DFT results

According to r2SCAN+rVV10, monoclinic CsCd2ScBr8 in C2/m has a valence-band separation Ev1 − Ev2 of 0.19 eV.